Simulation summary

formula; symmetry; system; theory; remark; lattice thermal conductivity within one 100 nm grain (a) [W/(m K)]; lattice thermal conductivity within one 100 nm grain (b) [W/(m K)]; lattice thermal conductivity within one 100 nm grain (c) [W/(m K)]
Rb2CoFeS4; Fddd; at 300 K; r2SCAN+rVV10; These force constants put the top of the spectrum at 394 cm⁻¹, where frozen waves give 440, so the fit is doubtful; 2.5; 0.75; 0.44